Ni2Se3S in C2/m, C2/m order with 42% unlike pairs by PBEsol+DMFT => largest lasting moment of a d shell in the paramagnet 0.095 μB, largest instantaneous moment of a d shell 1.094 μB, mass enhancement of the quasiparticles 1.153
Fe3Cu5 in P2/m, at 8 GPa by PBEsol+DMFT => largest lasting moment of a d shell in the paramagnet 2.151 μB, largest instantaneous moment of a d shell 2.485 μB
HgMn6S7 in I-4m2 by PBEsol+DMFT => largest lasting moment of a d shell in the paramagnet 4.793 μB, largest instantaneous moment of a d shell 4.814 μB
Ru3Pd3Al5Sn in Cmm2, +0.5% biaxial strain in the (001) plane by PBEsol+DMFT => largest lasting moment of a d shell in the paramagnet 0.035 μB, largest instantaneous moment of a d shell 1.372 μB, mass enhancement of the quasiparticles 1.052